Simulation summary

At the r2SCAN+rVV10//rev-vdW-DF2 level, the reaction Ru(cymene)(tmm)* → Ru(tmm)* + cymene* on Ru(0001) precovered with 3.8 NH per nm² (1.59 nm² cell, cymene: p-cymene, tmm: trimethylenemethane) (remark: the same calculation in rev-vdW-DF2 missed its lab check on clean surfaces' barriers; the path may rise further; any barrier to entering the layer is left out; only an estimate, as no saddle converged) shows a transition-state energy relative to the gas-phase reactant of -0.20 eV.